DFT results

WC gives K2TaNbO6 (P4/mmm) a calculated bandgap of 1.59 eV. Measurements on KTa0.5Nb0.5O3 (alloy) find a band gap of 3.6 eV.

vdW-DF gives Nb₂SSe₃ (P3m1, No. 156) a calculated bandgap of 0.00 eV.

r2SCAN+SOC predicts that Cu₃GaN (Pm3̄m, No. 221) (pressurized to 7.5 GPa) has a calculated bandgap of 0.00 eV.

DFT (r2SCAN) gives BeGa₂O₄ (P2₁/m, No. 11) ((001)-plane biaxial strain: +3.6%, cell clamped out of plane) a calculated bandgap of 3.02 eV.

r2SCAN+rVV10 predicts that L12 TaCo3 (Pm-3m) (+1.5% biaxial strain in the (110) plane, other dimensions held) has a calculated bandgap of 0.00 eV.

hybrid DFT (HSE06) gives SnSi₅C₆ (Pm, No. 6) a calculated bandgap of 1.76 eV.

DFT (r2SCAN) predicts that Ge₂Sb₂Se₅ (Cm, No. 8) (+1.6% (010) biaxial strain) has a calculated bandgap of 0.20 eV.

HSE06@PBE predicts that ZrPtS4 (P2/m) (remark: doubtful: the step to a band edge, which was taken from another method's bands, may not hold here) has a calculated bandgap of 1.23 eV.

HSE06@PBE predicts that SnO2 (I4/m) (+1.6% uniaxial strain along [001]) has a calculated bandgap of 3.11 eV. In the lab, unstrained SnO2 (phase not stated) shows a band gap of 3.5 eV (before swift heavy ion irradiation).

PBE0 predicts that wurtzite indium nitride has a calculated bandgap of 1.45 eV. In experiments on it, the band gap is 0.7 eV (300 K, direct).

DFT (r2SCAN) gives LiCaBi (F-43m) a calculated bandgap of 1.77 eV.

DFT-PBEsol predicts that ZrSi₃O₈ (R3m, No. 160) has a calculated bandgap of 4.64 eV.